Calculated properties

Formula  Space group  Functional  Theoretical band gap [eV]
Mn2Fe2Co  #8  HSE06 hybrid DFT  0.00